Computed values

With PBEsol on r²SCAN+rVV10 geometries, we obtain for a free-standing (100) film of 6 cation layers cut from polar orthorhombic (Pca21) ZrO2 (polar axis c, 1×2 cell, bare, doped with 2 Ga for Zr and 1 O vacancy per 51 Å² cell, dopants in the outermost cation layer) (remark: the same calculation in r2SCAN+rVV10 missed its lab check; the doped film is only metastable; the doped film is only metastable with the dopants in the middle) an energy change on moving Ga from the film's middle to the site, negative if favorable of -1.103 eV per Ga.